First-principles data

NbN in P-6m2, #187, migration of the H interstitial by PBEsol on rescaled r2SCAN geometries (remark: not checked against measurements) => migration energy for three-dimensional diffusion excluding zero-point energy 2.17 eV, 3D diffusion barrier with r2SCAN zero-point correction 2.18 eV
TiN in Fm-3m, #225, migration of the Cl interstitial, resting state: Cl_N + kicked-out N by DFT (r2SCAN) (remark: not checked against measurements; the small cell strains the interstitial, raising its energy; the small cell strains the saddle, raising its energy) => migration energy for three-dimensional diffusion excluding zero-point energy 2.76 eV, zero-point-corrected energy barrier to three-dimensional migration 2.75 eV
NbAl3 in I4/mmm, #139, migration of the F interstitial by PBEsol on rescaled r2SCAN geometries (remark: not checked against measurements; a lower path may have been missed; the barrier differs much at the rougher settings that chose the path) => migration energy for three-dimensional diffusion excluding zero-point energy 1.01 eV, 3D diffusion barrier with r2SCAN zero-point correction 1.00 eV
CoSi in P213, #198, migration of the C interstitial by RPBE on rescaled r2SCAN geometries (remark: not checked against measurements) => migration energy for three-dimensional diffusion excluding zero-point energy 0.52 eV, 3D diffusion barrier with r2SCAN zero-point correction 0.48 eV
Ni3Al in Pm-3m, #221, migration of the B interstitial by RPBE on rescaled r2SCAN geometries (remark: not checked against measurements; run without spin, though r2SCAN would give the crystal moments) => migration energy for three-dimensional diffusion excluding zero-point energy 2.31 eV, 3D diffusion barrier with r2SCAN zero-point correction 2.27 eV
Cu in Fm-3m, #225, migration of the S interstitial by DFT (r2SCAN) (remark: not checked against measurements; the small cell strains the saddle, raising its energy) => migration energy for three-dimensional diffusion excluding zero-point energy 0.63 eV, zero-point-corrected energy barrier to three-dimensional migration 0.61 eV
Al3Sc in Pm-3m, #221, migration of the O interstitial by PBEsol on rescaled r2SCAN geometries (remark: not checked against measurements) => migration energy for three-dimensional diffusion excluding zero-point energy 0.43 eV, 3D diffusion barrier with r2SCAN zero-point correction 0.40 eV
MoN in Pnma, #62, migration of the H interstitial by DFT (r2SCAN) (remark: not checked against measurements) => migration energy for three-dimensional diffusion excluding zero-point energy 0.58 eV, zero-point-corrected energy barrier to three-dimensional migration 0.60 eV
CuAl2 in I4/mcm, Br migration by the interstitial mechanism by PBEsol on rescaled r2SCAN geometries (remark: not checked against measurements; the small cell strains the interstitial, raising its energy; the small cell strains the saddle, raising its energy; the whole cell distorts at a saddle, so it may depend much on the cell's size; one hop wasn't confirmed by a DFT saddle, so a barrier may be higher) => migration energy for three-dimensional diffusion excluding zero-point energy 1.71 eV, 3D diffusion barrier with r2SCAN zero-point correction 1.70 eV
Mo in Im-3m, #229, migration of the S interstitial by PBEsol on rescaled r2SCAN geometries (remark: not checked against measurements; the barrier differs much at the rougher settings that chose the path) => migration energy for three-dimensional diffusion excluding zero-point energy 0.25 eV, 3D diffusion barrier with r2SCAN zero-point correction 0.23 eV
Pd2Si in P-62m, #189, migration of the H interstitial by PBEsol on rescaled r2SCAN geometries (remark: not checked against measurements) => migration energy for three-dimensional diffusion excluding zero-point energy 0.52 eV, 3D diffusion barrier with r2SCAN zero-point correction 0.52 eV
Ti in P63/mmc, #194, migration of the F interstitial by DFT (r2SCAN) (remark: not checked against measurements) => migration energy for three-dimensional diffusion excluding zero-point energy 1.52 eV, zero-point-corrected energy barrier to three-dimensional migration 1.51 eV